Relaxed structures from a DFT study of Mo on W's site in free-standing monolayer WSe2 (2H) under 4% biaxial tension

They can include metastable forms and reference structures, such as a clean host or a free molecule. Learned potentials proposed many of the starting structures, and made any amorphous part.

A slab (MoSe72W35, charge +2, net moment 2 μB), relaxed in r2SCAN+rVV10:
108
Lattice="20.5869 0 0 -10.2934 17.8287 0 0 0 19" pbc="T T F"
Se 0.001 1.987 7.884
Se 3.431 1.98 7.891
Se 6.863 1.978 7.888
Se 10.287 1.982 7.881
Se 13.724 1.987 7.874
Se 17.164 1.979 7.877
Se 5.142 4.948 7.889
Se -1.714 4.96 7.882
Se 1.718 4.952 7.887
Se 8.576 4.956 7.886
Se 12.009 4.953 7.88
Se 15.437 4.954 7.878
Se -3.429 7.923 7.882
Se -0.004 7.923 7.883
Se 3.431 7.924 7.885
Se 6.864 7.92 7.885
Se 10.289 7.924 7.883
Se 13.724 7.929 7.883
Se -5.149 10.894 7.883
Se -1.715 10.897 7.882
Se 1.717 10.89 7.88
Se 5.142 10.891 7.878
Se 8.579 10.898 7.88
Se 12.011 10.894 7.883
Se -6.855 13.868 7.884
Se -3.427 13.863 7.883
Se -0.005 13.864 7.878
Se 3.429 13.868 7.872
Se 6.863 13.862 7.873
Se 10.294 13.87 7.88
Se -8.561 16.831 7.886
Se -5.144 16.835 7.886
Se -1.716 16.841 7.882
Se 1.714 16.836 7.874
Se 5.14 16.836 7.869
Se 8.578 16.839 7.875
W 10.297 -0.001 9.5
W 13.721 0.004 9.492
W -1.711 2.977 9.501
W 1.708 2.97 9.509
W 5.15 2.968 9.511
W 8.576 2.975 9.506
W 12.007 2.97 9.499
W 15.444 2.97 9.495
W 0.003 5.944 9.506
W 3.43 5.946 9.509
W 6.858 5.94 9.508
W 10.296 5.943 9.505
W 13.723 5.946 9.502
W 17.151 5.942 9.502
W -5.144 8.914 9.504
W -1.717 8.917 9.504
W 1.712 8.911 9.505
W 5.149 8.913 9.504
W 8.576 8.92 9.504
W 12.005 8.913 9.504
W -6.862 11.888 9.505
W -3.432 11.882 9.505
W 0.004 11.884 9.501
W 3.43 11.89 9.498
W 6.858 11.883 9.498
W 10.296 11.888 9.501
W -8.573 14.855 9.504
W -5.138 14.854 9.507
W -1.715 14.86 9.503
W 1.713 14.855 9.495
W 5.147 14.856 9.491
W 8.572 14.864 9.495
Mo -10.286 17.826 9.502
W -6.858 17.823 9.51
W -3.431 17.825 9.508
W 6.86 17.819 9.491
Se -0.006 1.984 11.124
Se 3.428 1.98 11.13
Se 6.867 1.978 11.13
Se 10.293 1.979 11.123
Se 13.727 1.982 11.116
Se 17.16 1.973 11.114
Se 12.012 4.949 11.123
Se 15.436 4.948 11.121
Se -1.718 4.957 11.124
Se 1.715 4.952 11.129
Se 5.143 4.951 11.131
Se 8.579 4.956 11.128
Se -3.43 7.921 11.125
Se -0.004 7.924 11.127
Se 3.431 7.929 11.127
Se 6.864 7.924 11.127
Se 10.289 7.924 11.126
Se 13.724 7.926 11.124
Se -5.149 10.893 11.126
Se -1.713 10.898 11.125
Se 1.719 10.895 11.123
Se 5.143 10.897 11.121
Se 8.577 10.903 11.122
Se 12.009 10.895 11.124
Se -6.857 13.867 11.127
Se -3.424 13.863 11.127
Se 0.001 13.866 11.121
Se 3.433 13.872 11.116
Se 6.86 13.866 11.115
Se 10.287 13.872 11.12
Se -8.568 16.829 11.125
Se -5.143 16.832 11.131
Se -1.709 16.84 11.125
Se 1.72 16.836 11.117
Se 5.14 16.836 11.112
Se 8.571 16.838 11.114

A slab (MoSe72W35, charge +1, net moment 1 μB), relaxed in r2SCAN+rVV10:
108
Lattice="20.5869 0 0 -10.2934 17.8287 0 0 0 19" pbc="T T F"
Se 0.003 1.988 7.884
Se 3.429 1.977 7.89
Se 6.861 1.981 7.886
Se 10.292 1.982 7.881
Se 13.725 1.983 7.877
Se 17.162 1.981 7.88
Se -1.715 4.957 7.883
Se 1.715 4.955 7.887
Se 5.145 4.95 7.888
Se 8.575 4.953 7.885
Se 12.007 4.954 7.882
Se 15.44 4.953 7.881
Se -3.432 7.924 7.883
Se -0.001 7.924 7.884
Se 3.43 7.922 7.885
Se 6.861 7.922 7.885
Se 10.292 7.924 7.883
Se 13.723 7.924 7.883
Se -5.146 10.894 7.882
Se -1.716 10.893 7.882
Se 1.715 10.892 7.881
Se 5.145 10.892 7.88
Se 8.578 10.895 7.881
Se 12.008 10.895 7.883
Se -6.856 13.864 7.883
Se -3.429 13.864 7.882
Se 0 13.865 7.879
Se 3.429 13.864 7.876
Se 6.86 13.865 7.876
Se 10.297 13.871 7.881
Se -8.564 16.833 7.884
Se -5.141 16.835 7.884
Se -1.715 16.837 7.881
Se 1.714 16.838 7.876
Se 5.144 16.837 7.874
Se 8.578 16.836 7.879
Mo 0.005 -0.001 9.5
W 6.866 -0.001 9.504
W 10.295 0 9.499
W 13.724 0 9.494
W -1.708 2.974 9.501
W 1.711 2.974 9.506
W 5.146 2.97 9.507
W 8.578 2.971 9.504
W 12.009 2.971 9.499
W 15.442 2.97 9.497
W -3.434 5.944 9.502
W -0.001 5.946 9.505
W 3.431 5.943 9.507
W 6.86 5.942 9.506
W 10.292 5.943 9.503
W 13.724 5.942 9.501
W -5.147 8.914 9.502
W -1.716 8.914 9.503
W 1.714 8.914 9.504
W 5.145 8.915 9.503
W 8.577 8.915 9.503
W 12.007 8.915 9.502
W -6.861 11.883 9.502
W -3.431 11.884 9.502
W 0 11.885 9.5
W 3.43 11.886 9.499
W 6.86 11.885 9.498
W 10.292 11.888 9.5
W -8.57 14.858 9.502
W -5.142 14.854 9.503
W -1.713 14.856 9.5
W 1.716 14.857 9.496
W 5.144 14.857 9.494
W 8.574 14.86 9.496
W -6.858 17.82 9.506
W 6.863 17.822 9.494
Se -0.001 1.985 11.121
Se 3.428 1.976 11.124
Se 6.864 1.979 11.124
Se 10.295 1.98 11.119
Se 13.726 1.98 11.115
Se 17.159 1.976 11.114
Se 15.439 4.949 11.119
Se -1.718 4.955 11.122
Se 1.714 4.955 11.125
Se 5.146 4.951 11.126
Se 8.578 4.952 11.123
Se 12.009 4.951 11.12
Se -3.433 7.923 11.122
Se -0.001 7.925 11.124
Se 3.43 7.925 11.124
Se 6.861 7.925 11.123
Se 10.292 7.925 11.122
Se 13.723 7.923 11.121
Se -5.146 10.894 11.122
Se -1.715 10.895 11.121
Se 1.716 10.896 11.12
Se 5.145 10.897 11.12
Se 8.576 10.898 11.119
Se 12.007 10.897 11.121
Se -6.857 13.864 11.122
Se -3.427 13.864 11.122
Se 0.003 13.866 11.118
Se 3.431 13.868 11.116
Se 6.858 13.867 11.114
Se 10.292 13.872 11.118
Se -8.569 16.832 11.121
Se -5.139 16.833 11.125
Se -1.71 16.836 11.12
Se 1.718 16.838 11.115
Se 5.145 16.837 11.113
Se 8.573 16.835 11.114

A slab (MoSe72W35), relaxed in r2SCAN+rVV10:
108
Lattice="20.5869 0 0 -10.2934 17.8287 0 0 0 19" pbc="T T F"
Se 0.002 1.988 7.881
Se 3.428 1.977 7.884
Se 6.862 1.981 7.882
Se 10.293 1.982 7.88
Se 13.726 1.982 7.878
Se 17.161 1.979 7.881
Se -1.716 4.956 7.881
Se 1.715 4.956 7.882
Se 5.145 4.951 7.882
Se 8.576 4.952 7.881
Se 12.008 4.953 7.88
Se 15.44 4.952 7.88
Se -3.432 7.924 7.88
Se -0.001 7.925 7.88
Se 3.43 7.923 7.881
Se 6.861 7.923 7.881
Se 10.292 7.924 7.88
Se 13.723 7.924 7.881
Se -5.146 10.894 7.88
Se -1.716 10.894 7.88
Se 1.715 10.894 7.88
Se 5.146 10.894 7.878
Se 8.578 10.896 7.88
Se 12.008 10.895 7.881
Se -6.856 13.863 7.881
Se -3.429 13.865 7.88
Se 0 13.865 7.878
Se 3.43 13.865 7.877
Se 6.86 13.865 7.878
Se 10.297 13.871 7.881
Se -8.566 16.832 7.881
Se -5.141 16.835 7.881
Se -1.714 16.837 7.88
Se 1.715 16.838 7.877
Se 5.145 16.837 7.876
Se 8.576 16.836 7.879
Mo 0.005 0 9.5
W 6.866 -0.001 9.502
W 10.294 0 9.499
W 13.724 0 9.497
W -1.708 2.974 9.501
W 1.711 2.975 9.503
W 5.146 2.97 9.503
W 8.578 2.971 9.502
W 12.009 2.971 9.5
W 15.442 2.97 9.499
W -3.434 5.944 9.501
W -0.001 5.946 9.502
W 3.431 5.944 9.503
W 6.861 5.942 9.502
W 10.292 5.943 9.501
W 13.724 5.942 9.501
W -5.147 8.914 9.501
W -1.716 8.914 9.501
W 1.714 8.914 9.501
W 5.145 8.915 9.501
W 8.577 8.915 9.501
W 12.007 8.914 9.501
W -6.861 11.882 9.501
W -3.431 11.884 9.501
W 0 11.885 9.5
W 3.431 11.886 9.499
W 6.861 11.884 9.499
W 10.293 11.888 9.501
W -8.569 14.858 9.501
W -5.142 14.854 9.502
W -1.713 14.856 9.5
W 1.716 14.857 9.498
W 5.144 14.857 9.497
W 8.575 14.86 9.498
W -6.858 17.82 9.503
W 6.863 17.822 9.498
Se 0.001 1.987 11.122
Se 3.428 1.977 11.121
Se 6.863 1.98 11.123
Se 10.294 1.981 11.121
Se 13.726 1.98 11.119
Se 17.16 1.977 11.117
Se -1.717 4.955 11.122
Se 1.714 4.956 11.123
Se 5.146 4.951 11.124
Se 8.577 4.952 11.122
Se 12.008 4.952 11.121
Se 15.439 4.95 11.121
Se -3.432 7.924 11.122
Se -0.001 7.926 11.123
Se 3.431 7.925 11.123
Se 6.861 7.924 11.122
Se 10.292 7.924 11.122
Se 13.723 7.923 11.121
Se -5.146 10.894 11.122
Se -1.715 10.895 11.121
Se 1.716 10.896 11.121
Se 5.146 10.896 11.121
Se 8.577 10.897 11.121
Se 12.008 10.896 11.121
Se -6.857 13.863 11.122
Se -3.427 13.865 11.122
Se 0.002 13.866 11.12
Se 3.431 13.867 11.119
Se 6.859 13.866 11.118
Se 10.294 13.872 11.12
Se -8.568 16.833 11.122
Se -5.14 16.834 11.124
Se -1.712 16.837 11.122
Se 1.717 16.838 11.119
Se 5.145 16.837 11.118
Se 8.575 16.835 11.118

A slab (MoSe72W35), relaxed in HSE06:
108
Lattice="20.5122 0 0 -10.2561 17.7641 0 0 0 19" pbc="T T F"
Se 0.003 1.977 7.888
Se 3.416 1.971 7.893
Se 6.836 1.974 7.89
Se 10.254 1.975 7.885
Se 13.676 1.976 7.88
Se 17.101 1.973 7.882
Se -1.708 4.939 7.886
Se 1.71 4.937 7.89
Se 5.128 4.932 7.891
Se 8.545 4.934 7.889
Se 11.965 4.936 7.885
Se 15.385 4.935 7.884
Se -3.419 7.896 7.886
Se 0 7.896 7.886
Se 3.419 7.894 7.887
Se 6.838 7.893 7.888
Se 10.256 7.895 7.887
Se 13.674 7.896 7.887
Se -5.127 10.855 7.886
Se -1.71 10.855 7.885
Se 1.709 10.854 7.883
Se 5.128 10.853 7.882
Se 8.549 10.855 7.884
Se 11.966 10.856 7.887
Se -6.833 13.814 7.888
Se -3.417 13.815 7.886
Se -0.001 13.815 7.882
Se 3.417 13.814 7.877
Se 6.837 13.815 7.879
Se 10.26 13.821 7.885
Se -8.54 16.776 7.89
Se -5.124 16.776 7.89
Se -1.71 16.777 7.885
Se 1.708 16.777 7.879
Se 5.127 16.776 7.876
Se 8.549 16.777 7.883
Mo 0.002 0 9.501
W 6.84 0 9.506
W 10.257 0 9.499
W 13.675 0 9.493
W -1.702 2.963 9.501
W 1.704 2.962 9.506
W 5.127 2.959 9.509
W 8.547 2.961 9.505
W 11.967 2.96 9.499
W 15.387 2.96 9.497
W -3.42 5.922 9.502
W 0 5.925 9.504
W 3.42 5.922 9.507
W 6.837 5.921 9.506
W 10.256 5.922 9.504
W 13.675 5.921 9.501
W -5.128 8.882 9.503
W -1.709 8.882 9.503
W 1.709 8.882 9.503
W 5.128 8.882 9.503
W 8.547 8.883 9.503
W 11.965 8.882 9.503
W -6.836 11.84 9.504
W -3.418 11.842 9.503
W 0.001 11.843 9.5
W 3.419 11.843 9.497
W 6.837 11.842 9.498
W 10.256 11.846 9.501
W -8.54 14.806 9.503
W -5.124 14.801 9.505
W -1.708 14.803 9.501
W 1.71 14.803 9.496
W 5.126 14.802 9.493
W 8.544 14.808 9.497
W -6.836 17.757 9.507
W 6.84 17.757 9.494
Se -0.001 1.975 11.117
Se 3.414 1.97 11.122
Se 6.839 1.973 11.123
Se 10.259 1.973 11.117
Se 13.678 1.972 11.112
Se 17.097 1.969 11.111
Se -1.71 4.936 11.118
Se 1.708 4.937 11.122
Se 5.128 4.934 11.124
Se 8.548 4.934 11.122
Se 11.967 4.933 11.118
Se 15.385 4.931 11.117
Se -3.419 7.895 11.119
Se 0 7.898 11.121
Se 3.419 7.897 11.121
Se 6.837 7.897 11.12
Se 10.256 7.896 11.12
Se 13.675 7.894 11.119
Se -5.127 10.855 11.12
Se -1.707 10.856 11.119
Se 1.711 10.858 11.116
Se 5.128 10.858 11.116
Se 8.546 10.859 11.117
Se 11.964 10.857 11.119
Se -6.834 13.814 11.121
Se -3.415 13.815 11.12
Se 0.003 13.817 11.115
Se 3.419 13.817 11.112
Se 6.834 13.817 11.111
Se 10.255 13.822 11.115
Se -8.545 16.774 11.118
Se -5.123 16.774 11.123
Se -1.705 16.776 11.119
Se 1.712 16.776 11.112
Se 5.126 16.775 11.109
Se 8.543 16.776 11.111

A slab (MoSe72W35, charge -1, net moment 1 μB), relaxed in r2SCAN+rVV10:
108
Lattice="20.5869 0 0 -10.2934 17.8287 0 0 0 19" pbc="T T F"
Se 0.003 1.989 7.886
Se 3.43 1.978 7.886
Se 6.862 1.981 7.886
Se 10.292 1.982 7.883
Se 13.724 1.982 7.881
Se 17.16 1.98 7.882
Se -1.716 4.957 7.883
Se 1.716 4.957 7.885
Se 5.146 4.952 7.886
Se 8.576 4.952 7.884
Se 12.008 4.953 7.883
Se 15.439 4.953 7.882
Se -3.432 7.925 7.883
Se -0.001 7.926 7.883
Se 3.43 7.924 7.884
Se 6.862 7.923 7.884
Se 10.292 7.924 7.883
Se 13.723 7.924 7.883
Se -5.146 10.894 7.883
Se -1.716 10.895 7.883
Se 1.715 10.895 7.882
Se 5.145 10.894 7.881
Se 8.577 10.895 7.883
Se 12.009 10.895 7.884
Se -6.856 13.863 7.884
Se -3.428 13.865 7.883
Se 0 13.866 7.881
Se 3.429 13.865 7.88
Se 6.859 13.864 7.88
Se 10.296 13.869 7.883
Se -8.564 16.831 7.885
Se -5.14 16.835 7.884
Se -1.714 16.837 7.883
Se 1.714 16.838 7.88
Se 5.143 16.837 7.879
Se 8.575 16.834 7.883
Mo 0.006 -0.002 9.5
W 6.867 -0.001 9.503
W 10.294 0 9.5
W 13.723 0 9.497
W -1.712 2.976 9.5
W 1.715 2.976 9.503
W 5.145 2.97 9.504
W 8.578 2.972 9.502
W 12.009 2.972 9.5
W 15.442 2.97 9.498
W -3.433 5.946 9.5
W -0.001 5.947 9.502
W 3.431 5.945 9.503
W 6.861 5.943 9.503
W 10.292 5.943 9.502
W 13.723 5.943 9.5
W -5.148 8.914 9.501
W -1.716 8.915 9.501
W 1.714 8.915 9.501
W 5.146 8.915 9.501
W 8.577 8.914 9.501
W 12.007 8.914 9.501
W -6.86 11.882 9.501
W -3.43 11.884 9.501
W 0 11.886 9.5
W 3.43 11.886 9.499
W 6.859 11.884 9.499
W 10.293 11.888 9.5
W -8.57 14.855 9.501
W -5.141 14.854 9.502
W -1.714 14.856 9.501
W 1.715 14.857 9.498
W 5.143 14.856 9.497
W 8.575 14.856 9.498
W -6.856 17.823 9.503
W 6.86 17.824 9.497
Se 0.001 1.987 11.115
Se 3.429 1.978 11.12
Se 6.863 1.981 11.12
Se 10.294 1.981 11.118
Se 13.725 1.98 11.116
Se 17.159 1.978 11.115
Se -1.717 4.956 11.118
Se 1.715 4.957 11.12
Se 5.146 4.953 11.121
Se 8.577 4.952 11.12
Se 12.008 4.952 11.119
Se 15.439 4.951 11.117
Se -3.432 7.925 11.119
Se -0.001 7.927 11.12
Se 3.43 7.926 11.12
Se 6.862 7.925 11.12
Se 10.292 7.924 11.12
Se 13.723 7.923 11.119
Se -5.145 10.894 11.12
Se -1.715 10.895 11.119
Se 1.716 10.896 11.118
Se 5.145 10.896 11.118
Se 8.576 10.896 11.118
Se 12.008 10.895 11.118
Se -6.857 13.863 11.12
Se -3.427 13.865 11.12
Se 0.002 13.867 11.118
Se 3.43 13.867 11.116
Se 6.859 13.866 11.115
Se 10.293 13.87 11.117
Se -8.567 16.832 11.117
Se -5.14 16.835 11.121
Se -1.712 16.837 11.119
Se 1.716 16.838 11.117
Se 5.144 16.837 11.115
Se 8.573 16.834 11.112

A slab (MoSe72W35, charge -2, net moment 2 μB), relaxed in r2SCAN+rVV10:
108
Lattice="20.5869 0 0 -10.2934 17.8287 0 0 0 19" pbc="T T F"
Se 0 1.99 7.887
Se 3.428 1.98 7.885
Se 6.862 1.981 7.885
Se 10.294 1.981 7.885
Se 13.726 1.981 7.886
Se 17.159 1.98 7.887
Se -1.716 4.958 7.885
Se 1.715 4.958 7.885
Se 5.146 4.952 7.884
Se 8.578 4.953 7.884
Se 12.009 4.953 7.885
Se 15.44 4.952 7.885
Se -3.432 7.926 7.884
Se 0 7.927 7.884
Se 3.432 7.926 7.884
Se 6.863 7.924 7.884
Se 10.293 7.924 7.884
Se 13.724 7.924 7.885
Se -5.145 10.895 7.884
Se -1.715 10.896 7.884
Se 1.716 10.896 7.884
Se 5.146 10.895 7.884
Se 8.578 10.897 7.885
Se 12.008 10.896 7.885
Se -6.857 13.864 7.885
Se -3.428 13.865 7.884
Se 0.001 13.866 7.884
Se 3.43 13.866 7.885
Se 6.859 13.865 7.886
Se 10.294 13.871 7.886
Se -8.57 16.834 7.887
Se -5.142 16.836 7.884
Se -1.713 16.838 7.884
Se 1.715 16.838 7.885
Se 5.143 16.837 7.886
Se 8.571 16.836 7.89
Mo 0.001 0.001 9.5
W 6.866 -0.001 9.499
W 10.294 0 9.5
W 13.722 0 9.501
W -1.713 2.978 9.5
W 1.714 2.977 9.5
W 5.145 2.971 9.499
W 8.578 2.972 9.499
W 12.009 2.972 9.5
W 15.442 2.971 9.501
W -3.433 5.947 9.5
W 0 5.949 9.5
W 3.432 5.946 9.499
W 6.862 5.943 9.499
W 10.293 5.943 9.499
W 13.724 5.943 9.5
W -5.147 8.915 9.499
W -1.716 8.916 9.499
W 1.716 8.916 9.5
W 5.147 8.915 9.499
W 8.578 8.915 9.499
W 12.008 8.914 9.499
W -6.86 11.883 9.499
W -3.43 11.885 9.499
W 0 11.886 9.499
W 3.431 11.886 9.5
W 6.86 11.884 9.5
W 10.293 11.889 9.5
W -8.571 14.857 9.5
W -5.142 14.855 9.499
W -1.714 14.857 9.499
W 1.715 14.857 9.5
W 5.143 14.856 9.501
W 8.573 14.857 9.501
W -6.858 17.825 9.5
W 6.858 17.826 9.501
Se 0 1.991 11.113
Se 3.429 1.98 11.113
Se 6.862 1.981 11.114
Se 10.293 1.982 11.115
Se 13.725 1.982 11.115
Se 17.159 1.981 11.115
Se -1.716 4.959 11.115
Se 1.716 4.958 11.114
Se 5.146 4.952 11.114
Se 8.577 4.953 11.114
Se 12.008 4.953 11.115
Se 15.44 4.953 11.115
Se -3.432 7.926 11.115
Se 0 7.928 11.115
Se 3.432 7.926 11.115
Se 6.863 7.924 11.114
Se 10.293 7.924 11.115
Se 13.724 7.924 11.114
Se -5.145 10.895 11.115
Se -1.715 10.896 11.115
Se 1.716 10.896 11.115
Se 5.146 10.895 11.115
Se 8.578 10.896 11.114
Se 12.009 10.896 11.114
Se -6.857 13.864 11.114
Se -3.428 13.865 11.115
Se 0.001 13.866 11.115
Se 3.429 13.866 11.116
Se 6.859 13.865 11.115
Se 10.295 13.871 11.115
Se -8.57 16.835 11.112
Se -5.142 16.836 11.114
Se -1.713 16.838 11.115
Se 1.714 16.838 11.116
Se 5.143 16.837 11.116
Se 8.572 16.835 11.112

A slab (MoSe72W35), relaxed in rev-vdW-DF2:
108
Lattice="20.6193 0 0 -10.3097 17.8569 0 0 0 19" pbc="T T F"
Se 0.001 1.987 7.865
Se 3.434 1.981 7.867
Se 6.873 1.985 7.865
Se 10.31 1.985 7.864
Se 13.748 1.985 7.864
Se 17.187 1.981 7.866
Se -1.718 4.963 7.865
Se 1.718 4.963 7.866
Se 5.154 4.959 7.865
Se 8.591 4.961 7.865
Se 12.028 4.961 7.864
Se 15.465 4.96 7.864
Se -3.437 7.937 7.864
Se 0 7.937 7.864
Se 3.436 7.937 7.865
Se 6.873 7.937 7.866
Se 10.309 7.938 7.865
Se 13.746 7.937 7.865
Se -5.154 10.912 7.864
Se -1.717 10.912 7.864
Se 1.718 10.912 7.865
Se 5.154 10.912 7.865
Se 8.592 10.914 7.865
Se 12.028 10.914 7.865
Se -6.868 13.887 7.865
Se -3.434 13.888 7.864
Se 0.001 13.888 7.864
Se 3.435 13.888 7.864
Se 6.871 13.888 7.865
Se 10.311 13.893 7.866
Se -8.583 16.861 7.866
Se -5.15 16.863 7.864
Se -1.716 16.865 7.864
Se 1.718 16.865 7.864
Se 5.153 16.863 7.864
Se 8.589 16.862 7.865
Mo 0.003 -0.002 9.499
W 6.877 0 9.5
W 10.311 0.001 9.499
W 13.746 0.001 9.499
W -1.711 2.977 9.499
W 1.714 2.977 9.5
W 5.154 2.975 9.5
W 8.592 2.977 9.5
W 12.029 2.977 9.499
W 15.467 2.976 9.499
W -3.438 5.953 9.5
W 0 5.955 9.5
W 3.437 5.953 9.5
W 6.872 5.952 9.5
W 10.309 5.953 9.5
W 13.747 5.953 9.499
W -5.155 8.929 9.5
W -1.718 8.929 9.5
W 1.718 8.928 9.5
W 5.154 8.929 9.501
W 8.591 8.929 9.501
W 12.027 8.929 9.5
W -6.871 11.903 9.5
W -3.435 11.904 9.5
W 0 11.905 9.5
W 3.436 11.904 9.5
W 6.872 11.903 9.5
W 10.309 11.907 9.501
W -8.585 14.882 9.5
W -5.15 14.879 9.5
W -1.716 14.881 9.499
W 1.718 14.881 9.499
W 5.152 14.88 9.5
W 8.588 14.884 9.5
W -6.871 17.85 9.5
W 6.874 17.85 9.499
Se 0.001 1.986 11.134
Se 3.434 1.981 11.133
Se 6.874 1.984 11.135
Se 10.31 1.985 11.135
Se 13.748 1.985 11.134
Se 17.187 1.982 11.132
Se -1.719 4.962 11.135
Se 1.718 4.962 11.135
Se 5.154 4.959 11.136
Se 8.591 4.961 11.135
Se 12.028 4.961 11.134
Se 15.465 4.959 11.135
Se -3.437 7.937 11.135
Se 0 7.937 11.136
Se 3.436 7.936 11.136
Se 6.873 7.937 11.136
Se 10.31 7.937 11.136
Se 13.746 7.937 11.135
Se -5.153 10.912 11.136
Se -1.718 10.912 11.135
Se 1.718 10.912 11.136
Se 5.154 10.912 11.136
Se 8.591 10.914 11.136
Se 12.028 10.914 11.135
Se -6.868 13.887 11.135
Se -3.433 13.888 11.135
Se 0.001 13.888 11.135
Se 3.435 13.888 11.136
Se 6.87 13.888 11.135
Se 10.311 13.893 11.134
Se -8.585 16.861 11.134
Se -5.149 16.863 11.136
Se -1.715 16.865 11.135
Se 1.719 16.865 11.134
Se 5.153 16.864 11.135
Se 8.589 16.862 11.134
